amorphous SiO2 with 4.1 OH per nm², B atom (in BH2; bonded to 2 H, and to O of the surface) of reacted BH3 (split into BH2 (on O) and H (on Si)), coverage 0.69 per nm² by PBEsol ΔSCF on r2SCAN+rVV10 geometries (remark: its lab check passed, but had no case like this; one small patch, and a learned potential made the glass; the surface is metastable, as it has a lower form; other products may be lower) → core-level B 1s binding energy (from the vacuum level of the adsorbate-free surface, calibrated to one measured line) 197.30 eV